Simulation summary

trigonal ordered Mg0.25Zn0.75S (#156), +1.5% isotropic strain within the (0001) plane by PBEsol => out-of-plane strain ε⊥ for the (0001) orientation -0.996 %